Computed values

Crystal; Symmetry; Method; Cross-section at the first peak of the F K edge by the Bethe-Salpeter equation [Mb]
NF3; R3m; the Bethe-Salpeter equation for an X-ray absorption spectrum (on r²SCAN's bands); 4.79